First-principles data

Formula	Symmetry	System	Method	Result
SnCuCoSc	No. 216	point defect V_Co[0], periodic cell with 32 atoms	AM05	density of states N(E) averaged over approximately E_F ± 0.4 eV 0.701 states/eV per atom
SnCuPd4	No. 12	point defect V_Pd[0] (next to 2 Cu, 7 Pd and 3 Sn), periodic cell with 36 atoms	DFT (r2SCAN)	average outward relaxation of the first-neighbor shell around the defect -0.050 Å; maximum host-atom displacement 0.119 Å